{"compound": "C12H13NO6", "space_group": "P-1", "method": "r²SCAN+rVV10", "electron band mass [m₀]": 6.70}
{"compound": "BaZnF₄ (barium zinc fluoride)", "space_group": "Cmc2₁", "method": "r2SCAN", "electron band mass [m₀]": 0.54}
{"compound": "Cs₂CoI₄", "space_group": "Pnma", "method": "r²SCAN+U+rVV10", "electron band mass [m₀]": 41.00}
{"compound": "HgGa₂Se₃S", "space_group": "P1", "method": "r²SCAN+rVV10", "electron band mass [m₀]": 0.17}
{"compound": "Cs2YF5", "space_group": "P4/mmm", "method": "r2SCAN", "electron band mass [m₀]": 0.57}
{"compound": "K₄ThO₄", "space_group": "C2/m", "method": "r2SCAN", "electron band mass [m₀]": 0.82}
{"compound": "FrCmTe₄", "space_group": "P4/nbm", "method": "r²SCAN+rVV10", "electron band mass [m₀]": 0.78}
{"compound": "CsTlCu₂I₄", "space_group": "I222", "method": "r²SCAN+rVV10", "electron band mass [m₀]": 2.20}
{"compound": "ZnVO₃", "space_group": "P-1", "method": "r²SCAN+U", "electron band mass [m₀]": 8.50}
{"compound": "La4Cu4O4Se3S", "space_group": "P4mm", "method": "r2SCAN", "electron band mass [m₀]": 0.62}
{"compound": "Y₂MgSnO₆", "space_group": "R3", "method": "r2SCAN", "electron band mass [m₀]": 0.49}
{"compound": "CsMo₂O₃(PO₄)₂", "space_group": "P2₁/c", "method": "r²SCAN+U", "electron band mass [m₀]": 11.00}
{"compound": "CsRbPdS₂", "space_group": "Imm2", "method": "r²SCAN+rVV10", "electron band mass [m₀]": 1.30}
{"compound": "AgCuF₃", "space_group": "P6₃/mmc", "method": "r2SCAN", "electron band mass [m₀]": 3.00}
{"compound": "Cs₂ThCl₄F₂", "space_group": "C2/m", "method": "r²SCAN+rVV10", "electron band mass [m₀]": 16.00}
{"compound": "NaPb2PuO6", "space_group": "R3", "method": "r2SCAN", "electron band mass [m₀]": 11.00}
{"compound": "LiBaErS₃", "space_group": "Cmcm", "method": "r2SCAN", "electron band mass [m₀]": 0.48}
{"compound": "ordered ZrSe₁.₅S₀.₅", "space_group": "Pmn2₁", "method": "r²SCAN+rVV10", "electron band mass [m₀]": 0.81}
{"compound": "Ga₂Se₃ (gallium sesquiselenide)", "space_group": "I4₁md", "method": "r²SCAN+rVV10", "electron band mass [m₀]": 0.45}
{"compound": "K3Pm2DyTe6", "space_group": "C2/m", "method": "r²SCAN+rVV10", "electron band mass [m₀]": 0.48}
{"compound": "BaPtF6", "space_group": "R-3", "method": "r2SCAN", "electron band mass [m₀]": 4.20}
{"compound": "LaY₇O₁₂", "space_group": "I2₁2₁2₁", "method": "r2SCAN", "electron band mass [m₀]": 0.62}
{"compound": "CsNa(NO₃)₂", "space_group": "C2/c", "method": "r2SCAN", "electron band mass [m₀]": 5.30}
{"compound": "GaSI", "space_group": "Pca2₁", "method": "r²SCAN+rVV10", "electron band mass [m₀]": 0.52}
{"compound": "Na₃Ag₅Cl₈", "space_group": "R-3m", "method": "r2SCAN", "electron band mass [m₀]": 0.34}
{"compound": "BaEr₂Si₃O₁₀", "space_group": "P2₁/m", "method": "r2SCAN", "electron band mass [m₀]": 0.47}
{"compound": "C₁₁H₁₂AgBrN₂", "space_group": "P-1", "method": "r²SCAN+rVV10", "electron band mass [m₀]": 6.50}
{"compound": "FeGa₂O₄", "space_group": "I4₁/amd", "method": "r²SCAN+U", "electron band mass [m₀]": 0.30}
{"compound": "MgSn₂Se₄", "space_group": "C2", "method": "r²SCAN+rVV10", "electron band mass [m₀]": 0.93}
{"compound": "ThSF₂", "space_group": "Pmmn", "method": "r2SCAN", "electron band mass [m₀]": 4.10}
{"compound": "Hg₇InS₆Cl₅", "space_group": "P-1", "method": "r²SCAN+rVV10", "electron band mass [m₀]": 0.36}
{"compound": "Tl₂HgBr₈", "space_group": "C2/m", "method": "r²SCAN+rVV10", "electron band mass [m₀]": 0.39}